DFT results

Calculations on rhombohedral LiIrBiAsO6 [R3] with DFT-LDA yield a calculated band gap of 1.3 eV. With DD-RSH-CAM, we obtain for trigonal NaLiPdF6 [P312] a calculated smallest direct gap of 8.853 eV. With r2SCAN+rVV10, we obtain for Be2SnGeBi2As2 [C2] a density of states within about 0.2 eV of the Fermi level of 0.024 states/eV per atom. With HSE06 hybrid DFT, we obtain for rhombohedral Cd4ZnSTe4 [R3m] (-1.5% equibiaxial strain in (11-20)) a calculated smallest direct gap of 1.174 eV, an energy relative to the unstrained cell of 3.400 meV/atom and a mean in-plane stress, positive in tension of -1.137 GPa. With rev-vdW-DF2, we obtain for rhombohedral RbRhSe2 [R3m] an electron effective mass of 0.32 electron masses. With DFT (PBEsol), we obtain for Mg3VO4 [P2/c] (-3.6% biaxial strain in the (100) plane) a volume of 9 Å³ per atom. With HISS, we obtain for tetragonal Sc3CoNiPt [I4/mmm] (remark: doubtful) a volume of 17 Å³ per atom. With r2SCAN meta-GGA, we obtain for Ti2RuZn [P4/mmm] (+2% uniaxial strain along [001], other dimensions held) a density of states within about 0.2 eV of the Fermi level of 0.412 states/eV per atom, a mean Fermi velocity of 3.191 10⁵ m/s, an energy relative to the unstrained cell of 3.752 meV/atom and a uniaxial stress, positive in tension of 3.856 GPa. Calculations on cubic CaLiZrIn [F-43m] with HSE06 hybrid DFT yield an elastic constant C44 of 44.41 GPa, a Poisson's ratio (Hill average) of 0.238, a longitudinal speed of sound in a polycrystal of 4.681 km/s, a transverse speed of sound in a polycrystal of 2.743 km/s and an elastic Debye temperature of 314.2 K. Calculations on trigonal LuAu2AgGa2 [P-3m1] with DFT (PBEsol) yield a resistivity times mean free path, ρλ (in the basal plane) of 10.83 10⁻¹⁶ Ω m², a resistivity times mean free path, ρλ (along c) of 9.712 10⁻¹⁶ Ω m², a Poisson's ratio (Hill average) of 0.359, a longitudinal speed of sound in a polycrystal of 3.513 km/s, a transverse speed of sound in a polycrystal of 1.650 km/s and an elastic Debye temperature of 211.3 K. Calculations on tetragonal NbTi3Ge2 [I4mm] with optB88-vdW yield a formation energy of -0.5 eV per atom. With rSCAN, we obtain for monoclinic AuPS2 [Cm] (remark: doubtful: it includes the strain energy of another functional's geometry) a formation energy of -0.2 eV per atom. With DFT (PBEsol), we obtain for AgNaSn2Br6 [R3] a static dielectric constant of 28. With RS-DDH, we obtain for orthorhombic SrZn2O3 [Immm] (-4.5% equibiaxial strain in (001)) a calculated band gap of 3.2 eV. Calculations on tetragonal HfAlS [P4/nmm] (using the HfGaS cell parameters) with HSE06 hybrid DFT yield a density of states within about 0.2 eV of the Fermi level of 0.202 states/eV per atom. With HSE06 hybrid DFT, we obtain for tetragonal Ta2MoPd [P4/mmm] a density of states within about 0.2 eV of the Fermi level of 0.681 states/eV per atom, a mean Fermi velocity of 4.864 10⁵ m/s, a shear modulus (Hill average) of 76.81 GPa, a Young's modulus (Hill average) of 207.1 GPa, an elastic constant C11 of 362.3 GPa and an elastic constant C12 of 178.7 GPa.